Calculated properties

We ran r2SCAN on r2SCAN+rVV10 geometries on an unsupported (001) nanosheet comprising 6 cationic layers of orthorhombic Pca21-ZrO₂ (polar axis along c, uptake of 1 HF per face per 27 Å² cell, face polarity as cut) (remark: not checked against measurements; the film left that phase as it relaxed, and what it became depends on the search; sensitive to the arrangement of H) and found that its vacuum level at the polarization's positive face minus that at its negative face is -0.20 eV.
When HfCl4 adsorbed on Si-H/NH-terminated β-Si₃N₄(0001) (6.0 and 6.0 nm⁻², respectively) (simulation cell cross-section 1.50 nm²) is calculated with transition-state theory on r2SCAN+rVV10 (remark: not checked against measurements), the Arrhenius activation energy of molecular desorption (250 °C) is 0.56 eV, the log10 of the prefactor of molecular desorption in s⁻¹ (250 °C) is 16.3, the log10 of the rate constant of molecular desorption in s⁻¹ (150 °C) is 9.6, the log10 of the rate constant of molecular desorption in s⁻¹ (250 °C) is 10.9, the log10 of the rate constant of molecular desorption in s⁻¹ (350 °C) is 11.8 and the log10 of the rate constant of molecular desorption in s⁻¹ (450 °C) is 12.4.
When substitutional F at the O site in a-InGaZnO with In:Ga:Zn = 5:1:3 (O site originally coordinated by Ga (1.88 Å) and three In (2.16, 2.18, 2.23 Å), E_F at the CBM, referenced to ½F₂ and ½O₂) is calculated with r²SCAN (remark: a learned potential made the glass; not checked against measurements; one site in one model), the formation energy (charge +1) is -1.52 eV.
We ran PBE0-D3(BJ)//ωB97X-D3(BJ) on the electron-attachment-induced fragmentation of vapor-phase ReO₃ into ReO₂⁻ and neutral O (remark: not checked against measurements) and found that its thermochemical threshold energy at 0 K is 4.03 eV.
We ran r2SCAN-D4/SMD//B3LYP-D4 on the cleavage of the Si(OH)-Si bond beneath the dimer of the H-capped Si9 cage model of Si(100) by OH⁻ in water (explicit solvation by 3 further H2O, 1 mol dm⁻³ etchant, by an associative mechanism) (remark: this method missed its lab check; the change with temperature is unreliable) and found that its log10 of the Eyring rate per bond in s⁻¹ (80 °C, 1 mol/L of etchant) is 4.2.
We ran HSE06 ΔSCF on r2SCAN+rVV10 geometries on a Hf atom (in C8H20HfO4; bonded to 4 O, and to O of the surface) of reacted Hf(OEt)4 (split into C6H15HfO3 (on O) and C2H5O (on Si)) on amorphous SiO2 with 4.1 OH per nm² (coverage 0.34 per nm²) (remark: its lab check passed, but had no case like this; one small patch, and a learned potential made the glass; the surface is metastable, as it has a lower form; its calibration, in a metal, may not carry over; other products may be lower; less sure for a transition metal in a compound) and found that its core-level Hf 4f7/2 binding energy (from the vacuum level of the adsorbate-free surface, calibrated to one measured line) is 21.27 eV.
We ran r²SCAN on interstitial N at the metastable form of the coincidence interface of C54 TiSi2(001) with N-terminated wurtzite AlN(000-1) (one solute atom per 0.79 nm², matched at 4:9 surface cells, rotated by 0.1°, AlN strained by 2.5% and 1.9%, with a the shortest axis and c the longest) (remark: not checked against measurements; an idealized interface, with no sites tried inside the AlN; the clean interface may be only metastable) and found that its segregation energy from an interstitial site in bulk TiSi2 (negative if bound) (most stable site) is -2.60 eV.
We ran transition-state theory on r2SCAN+rVV10 on the reaction Ru(tmm)(CO)3 → C7H5O3Ru* + H* (by C-H scission; Ru(tmm)(CO)3 = tricarbonyl(trimethylenemethane)ruthenium) at a full inhibitor layer of 1,2,4-triazole (bound by triazole → C2H3N3*; 3.8 per nm²), less one molecule per cell, on clean Ru(0001) surface (10 Pa gas pressure, 1.57 nm² cell) (remark: not checked against measurements; from a constrained structure, not a true saddle; the inhibitors move aside, over an unknown barrier; the top may be a constrained point on the way into the layer; with estimated vibrations) and found that its log10 of the reverse rate constant in s⁻¹ (250 °C) is 2.0 and its log10 of the reaction probability per collision (250 °C) is 0.0.
We ran r²SCAN on an O atom (bonded to 1 In and 2 Zn; 3.90 Å from the defect) at interstitial H (charge +1; as a hydroxyl; nearest metals In at 2.5 Å, In at 2.7 Å, In at 2.7 Å, Zn at 2.8 Å and Zn at 2.9 Å) in In-Zn-O in the amorphous phase (In:Zn at. ratio 1:1) (remark: not checked against measurements; a learned potential made the glass; includes a lasting rearrangement of the glass; without the cell's charged background, about 0.2 eV higher per unit of positive charge; with the core hole its sign may differ) and found that its initial-state O 1s binding-energy shift (relative to its element's mean in the defect-free film) is -0.40 eV and its initial-state O 1s binding-energy shift (relative to the same atom without the defect) is 0.51 eV.
We ran HSE06 on interstitial O in C (Fd-3m) and found that its distance from the O atom to its nearest neighbour, C (charge 0) is 1.26 Å.
We ran rev-vdW-DF2 on COH on Pt(111) and found that its shortest bond from adsorbate C to surface Pt is 1.99 Å, its C-O bond length within the adsorbate is 1.33 Å and its O-H bond length within the adsorbate is 0.98 Å.
When gaseous Ag(acac) (acac: acetylacetonato) is calculated with PBE0-D3(BJ), the Ag-O distance (centre to ligand) is 2.173 Å, the intrinsic atomic orbital charge on the central Ag is 0.75 e and the Bader charge on the central Ag is 0.70 e.
We ran rev-vdW-DF2 on the reaction Co(Me-amd)* → Co(CH3NC(CH3)NCH2)* + H* on Co/Si-terminated CoSi(100) (Me-amd: N,N'-dimethylacetamidinate) (remark: this method missed its lab check; the barrier may be too low, as DFT didn't follow the whole path; the top lies below the separated reactants or products) and found that its activation barrier from the adsorbed reactant is 0.15 eV.
When one Pt atom on defect-free freestanding single-layer 1H-MoSe₂ is calculated with HSE06+rVV10 on r2SCAN+rVV10 geometries (remark: the same calculation in r2SCAN+rVV10 missed its lab check), the binding energy (at its deepest site, against the free atom, positive if bound) is 2.83 eV.
We ran harmonic transition-state theory on optB88-vdW//rev-vdW-DF2 on the reaction MoH((CH3)3CN)2Cl* + H* → Mo((CH3)3CN)2Cl* + H2* on Mo(110) (remark: the same calculation in rev-vdW-DF2 missed its lab check on barriers; probably too high; only an estimate, as no saddle converged; further bonds break past the saddle) and found that its log10 of the backward rate constant in s⁻¹ (300 °C, per site at unit coverages) is 12.1.
When a surface O atom (bonded to 3 Al, and to Zn of the adsorbate; 0.2 Å below the adsorbate-free surface's top heavy atom) beside intact adsorbed ZnEt2 on clean α-Al₂O₃(0001) (at a coverage of 0.73/nm²) is calculated with r2SCAN+rVV10 (remark: at best metastable, as a reacted form is lower), the shortest bond length O-Al is 1.77 Å, the longest bond length O-Al is 1.92 Å and the bond length O-Zn (to the adsorbate) is 1.95 Å.
When the Ag impurity on the (111) surface of cubic Cu (No. 225) (Ag adatom attached to the close-packed B-type step (triangular microfacet) of unreconstructed vicinal (332), terrace width 11.7 Å, one Ag per 7.6 Å of step) is calculated with GGA-PBEsol, the height above the unrelaxed step edge is 0.03 Å, the offset from the unrelaxed step edge towards the lower terrace is 2.22 Å and the shortest Ag-Cu distance is 2.57 Å.
We ran ωB97M-V//ωB97X-D3(BJ) on the gas-phase dissociation Mo(NtBu)H⁻ → MoH + NtBu⁻ (remark: not checked against measurements; a ground state's spin is unsure) and found that its dissociation energy at 0 K is 4.61 eV.
When the Tiᵢ defect in cubic CoSi₂ (No. 225) is calculated with r²SCAN, the relaxation volume (192-site supercell) is 12.6 Å³, the distance from the defect atom to the nearest Si atom is 2.48 Å and the Bader charge of the Ti defect atom is 1.29 e.
When one NO molecule in a-C:H network whose H atomic fraction is 36% (represented by C₉₆H₅₄) (in the limiting constriction of one cell, whose centre lies 1.7 Å from the nearest atom of the undistorted network, shortest contact 1.81 Å for N···H) is calculated with transition-state theory on r2SCAN+rVV10 (remark: not checked against measurements; the glass is a bond-switching model; the search can miss sites where the gas takes an electron or reacts; may hold only below about 10^5 Pa; uncertain by an order of magnitude or more; a real film may be far more permeable), the log10 of the permeability in mol/(m s Pa) (that cell's, dilute gas, 25 °C) is -28.2.
When an isolated neutral In–Os atom pair (lowest electronic state found, relative to the separated-atom limit) is calculated with scalar-relativistic Hartree-Fock (remark: not checked against measurements; lacks spin-orbit coupling, which matters here), the interaction energy (1.1 Å apart) is 187.5 eV, the interaction energy (1.2 Å apart) is 123.7 eV, the interaction energy (1.3 Å apart) is 82.49 eV, the interaction energy (1.4 Å apart) is 55.65 eV, the interaction energy (1.5 Å apart) is 37.97 eV and the interaction energy (1.6 Å apart) is 25.27 eV.
We ran scalar-relativistic LDA on an isolated pair of neutral Ga and Nb atoms (lowest electronic state found, relative to the separate atoms) (remark: not checked against measurements) and found that its interaction energy (0.3 Å apart) is 8095.9 eV, its interaction energy (0.35 Å apart) is 5454.3 eV, its interaction energy (0.4 Å apart) is 3774.4 eV, its interaction energy (0.45 Å apart) is 2693.2 eV, its interaction energy (0.5 Å apart) is 1985.9 eV and its interaction energy (0.6 Å apart) is 1068.2 eV.
We ran GGA-PBEsol on the band of the twist of SiH2 bonded to C and Si (mixed with the rock of CH3 bonded to Si; one mode per cell) at the reacting site after the step SiH3CH3(g) → SiH2CH3* + H* (at an adatom and the nearest rest atom (bare Si and bare Si)) on clean Si(111)-2×2 with adatoms (supercell cross-section 1.5 nm²) (remark: not checked against measurements; the product may have lower forms) and found that its infrared intensity (per cell, field normal to the surface) is 0.0 km/mol.
We ran GGA-PBEsol on (Zn, Ge)-codoped w-GaN with Zn on 16.7% and Ge on 16.7% of cation sites (zero stress, one Ga₃₂Zn₈Ge₈N₄₈ special quasirandom structure (SQS)) (remark: not checked against measurements) and found that its electromechanical coupling kt² is 1.2 %.
We ran PBE0-D3(BJ)//ωB97X-D3(BJ) on the gas-phase dipolar dissociation e⁻ + HfCl(NH₃) → HfCl⁻ + NH₃⁺ + e⁻ (remark: not checked against measurements) and found that its thermochemical threshold energy at 0 K is 10.65 eV.
We ran GGA-PBEsol on the anatase polymorph of TiO₂ with 1 Ca and 2 Ta incorporated substitutionally at Ti sites for every 8 formula units (most stable arrangement identified, P1 cell fully relaxed at 0 GPa, ideal anatase axis convention with a ≤ b) (remark: not checked against measurements; the cell is polar, so this may be a frozen ferroelectric's response; includes local shifts around the defects) and found that its ionic polarization from formal charges is 9.7 μC/cm².
We ran r²SCAN on the Nᵢ defect in 4H-SiC (total magnetic moment 1 μB for q = 0 and 0 μB for q = -1, metastable configuration at q = -1) (remark: such values missed their lab check) and found that its emission width at 0 K (hole capture at charge -1) is 0.49 eV.
When the reaction Si-O + HCl → Si-Cl + H-O of one molecule with one Si-O bond in organosilicate glass (SiCOH) with 25% of the bridging O atoms replaced by CH₂ (Si₃₂C₁₆O₄₈H₃₂ supercell) (before reaction, molecule next to a 1.62 Å scissile bond chosen as representative, where the attacked silicon has 4 O ligands and the leaving oxygen binds 2 Si at 144° to the bond) is calculated with r2SCAN+rVV10 (remark: the glass is a bond-switching model), the distance from the attacked Si to the leaving O is 1.62 Å, the distance from the attacked Si to the molecule's Cl is 4.69 Å, the distance from the molecule's Cl to the transferred H is 1.30 Å and the distance from the leaving O to the transferred H is 4.65 Å.
When one boron atom captured by a single vacancy in cubic Ir (No. 225) (vacancies in thermal equilibrium, B₂H₆ and H₂ partial pressures of 1 bar each, neglecting compound formation) is calculated with r2SCAN+rVV10 on rescaled r2SCAN geometries (remark: not checked against measurements), the log10 of the solubility in B atoms per host atom (100 °C) is -13.3 and the log10 of the solubility in B atoms per host atom (400 °C) is -4.7.
When Ge–Si bond oxidation in Ge(SiH₃)₂F-SiH₃ (SiGe model cluster) by aqueous HO₂⁻ (3 additional explicit waters, etchant concentration 1 mol L⁻¹, via a stepwise oxidation mechanism, not the lowest route located) is calculated with ωB97M-V/C-PCM//B3LYP-D4 (remark: this method missed its lab check; rough, as a constrained structure stands in for a saddle; ωB97M-V's barriers for Ge and SiGe are far above those from measured etch rates), the Gibbs energy barrier at 25 °C (largest rise from the reactants or any minimum reached first) is 35.9 kJ/mol.
We ran ωB97X-D3(BJ) on gaseous TaF4(NHtBu)⁺ (doublet, cation of: (tert-butylamido)tetrafluorotantalum) (remark: the ion is at best metastable) and found that its highest Hirshfeld spin population on one F atom is 0.03 and its Hirshfeld spin population on the tert-butylamido ligand is 0.94.
We ran harmonic transition-state theory on r2SCAN+rVV10//rev-vdW-DF2 on the surface step AlH₃(N(CH₃)₃)* → AlH₂(N(CH₃)₃)* + H* on the Al/Ni-terminated NiAl(110) surface (remark: the same calculation in rev-vdW-DF2 missed its lab check on barriers) and found that its log10 of the forward rate constant in s⁻¹ (200 °C) is 12.5, its log10 of the forward rate constant in s⁻¹ (300 °C) is 12.7, its log10 of the forward rate constant in s⁻¹ (400 °C) is 12.7, its log10 of the backward rate constant in s⁻¹ (300 °C, per site at unit coverages) is 11.0 and its log10 of the reaction probability per collision from the gas (300 °C) is 0.0.